First-principles data

La3Au8Al3 (#2); vdW-DF2; mean density of states in a window of roughly ±0.4 eV centred on EF: 0.539 states/eV per atom
TiMo3S7Se (#6), neutral S vacancy (site 7 of 7), 24 atoms per supercell; HSE06+D3(BJ); mean density of states in a window of roughly ±0.4 eV centred on EF: 0.223 states/eV per atom
Y3PtGa3Sn2 (#157), neutral Sn vacancy, 27 atoms per supercell; HISS; mean density of states in a window of roughly ±0.4 eV centred on EF: 0.356 states/eV per atom
Ir3Cu (#123), Rh incorporated on the Ir sublattice (next to 12 Ir), dopant: Rh, 8.33%; LDA; mean density of states in a window of roughly ±0.4 eV centred on EF: 0.867 states/eV per atom